1. CsLa5H5S4 (#160): r²SCAN ρ_calc 4.89 g/cm^3, cohesive energy Ec 4.46 eV per atom, D(EF) 0.146 per eV per atom